r2SCAN gives Mn6FeCo (P4/mmm, No. 123) a net magnetic moment of 1.10 μB per atom.